Simulation summary

Task: estimate the DFT (LDA) result for ordered PbTe0.25Se0.75 (Pm-3m).
Answer: energy of mixing from PbSe and PbTe in the Fm-3m structure 27.81 meV/atom